Simulation summary

| Crystal | Case | Method | Remark | Lowest segregation energy, referenced to a substitutional site in bulk Ru (negative values favour segregation) [eV] |
|---|---|---|---|---|
| Al at the (11-24)[1-100] symmetric tilt grain boundary in hcp Ru | one solute atom per 0.65 nm² | r2SCAN meta-GGA | this method missed its lab check | -0.52 |